Task: estimate the DFT-r2SCAN result for Mo3Mn3Ir3Si2Ge (space group Imm2) (remark: doubtful).
Answer: average distance between Ge and its 8 nearest neighbours 2.631 Å

Q: What does DFT-r2SCAN give for La₂Ni₈SiGe (space group Immm)?
A: The average distance between Ge and its 8 nearest neighbours is 2.452 Å.